- InGaZnO<sub>4</sub> (amorphous, quench rate = 270 K/ps), O atom (neighbours Ga at 1.82 Å (which has 4 O), Ga at 1.88 Å (4 O), In at 2.28 Å (6 O); 2.59 Å from the defect) at an O vacancy (charge 0; the missing O was bonded to 2 In and 1 Ga; nearest metals In at 1.7 Å, In at 2.1 Å, Ga at 2.4 Å, Ga at 3.1 Å and Ga at 3.4 Å), 1 eV broadening, energy scale calibrated to ZnO's measured peak: LAK with a full core hole on r²SCAN geometries (remark: not checked against measurements; a learned potential made the glass; the structure isn't a minimum in HSE06) O K-edge σ<sub>abs</sub> at peak 1 of 3 1.35 Mb, O K-edge absorption cross section at the 2nd of 3 peaks 0.60 Mb, O K-edge XANES intensity at the top of peak 3 of 3 (as a cross section) 0.35 Mb